[r2SCAN with HSE06 band edges] monoclinic gallium sesquioxide, boron incorporated on the gallium sublattice, atomic position 4i: 0.09, 0, 0.29: donor level (0/+1) above E_v = 1.11 eV, donor level (0/+1) below E_c = 3.07 eV